Computed values

When the Σ3 [1-10] (11 11 -4)/(1 1 16) asymmetrical tilt grain boundary in bcc tungsten is calculated with r2SCAN meta-GGA, the shortest W-W distance is 2.51 Å.